Simulation summary

Crystal	Space group	Functional	Average of the 12 shortest interatomic distances from the Rb site [Å]
rubidium hydrogen sulfate	No. 14	DFT (PBEsol)	3.150
Rb3TaNb2O9	Cm	DFT (PBEsol)	2.866